Computed values

Calculations on NiFe (No. 221) with PET-OMat-S (machine-learned potential) (remark: doubtful: the cell is unstable against strain in DFT) yield a second-order elastic constant C11 of 22.08 GPa, a second-order elastic constant C12 of 187.3 GPa and a second-order elastic constant C44 of 94.73 GPa.
Calculations on HfSi3C4 (P3m1) with MACE-MPA-0 (machine-learned potential) yield a second-order elastic constant C11 of 318.2 GPa, a second-order elastic constant C12 of 121.6 GPa, a second-order elastic constant C13 of 112.0 GPa, a second-order elastic constant C33 of 328.9 GPa and a second-order elastic constant C44 of -28.32 GPa.
Calculations on Ni7Ru (Im-3m) with SevenNet-l3i5 (machine-learned potential) yield a second-order elastic constant C11 of 192.4 GPa, a second-order elastic constant C12 of 233.3 GPa and a second-order elastic constant C44 of 144.2 GPa.
With PET-OMat-S (machine-learned potential), we obtain for Au4In (P-6m2) (remark: doubtful: it relaxed to a cell whose proportions differ from the given one's by over 8%) a second-order elastic constant C11 of 88.79 GPa, a second-order elastic constant C12 of 90.70 GPa, a second-order elastic constant C13 of 101.9 GPa, a second-order elastic constant C33 of 175.5 GPa and a second-order elastic constant C44 of 23.10 GPa.
Calculations on LiAu (No. 221) (on the lattice of LiHg) with MACE-MPA-0 (machine-learned potential) yield a second-order elastic constant C11 of 12.09 GPa, a second-order elastic constant C12 of 21.63 GPa and a second-order elastic constant C44 of 22.76 GPa.
With PET-OMAD-S (machine-learned potential), we obtain for Ni3N4 (No. 227) a second-order elastic constant C11 of 259.6 GPa, a second-order elastic constant C12 of 281.9 GPa and a second-order elastic constant C44 of 63.89 GPa.
With MACE-MPA-0 (machine-learned potential), we obtain for FeCoPt2 (No. 225) (remark: not the ground state) a second-order elastic constant C11 of 109.4 GPa, a second-order elastic constant C12 of 246.9 GPa and a second-order elastic constant C44 of 122.8 GPa.
With PET-OMAD-S (machine-learned potential), we obtain for Ag2PbPAs (P4mm) a second-order elastic constant C11 of 71.09 GPa, a second-order elastic constant C12 of 50.38 GPa, a second-order elastic constant C13 of 41.67 GPa, a second-order elastic constant C33 of 81.06 GPa and a second-order elastic constant C44 of -6.24 GPa.